Simulation summary

Q: What does r2SCAN give for GaAl3As4 (space group Pmm2)?
A: The formation energy from the elements is -0.59 eV atom⁻¹.

Task: estimate the PBEsol result for Mg3 Rh1 Si2 Y3 (space group No. 189).
Answer: formation energy from the elements -0.66 eV atom⁻¹